Computed values

According to r²SCAN, TlLiMg3O4 (Cm) has a volume per atom of 12.6 Å3/atom. At the B3PW91 level, LaLi2InO4 (P-3m1) shows a calculated Eg of 3.35 eV.